As2SO2 (C2), +4.5% biaxial strain in the (001) plane, other dimensions held | PET-MAD-S 1.6+D3(BJ) (machine-learned potential) | energy relative to the unstrained cell: 17.93 meV/atom | mean in-plane stress, positive in tension: 2.989 GPa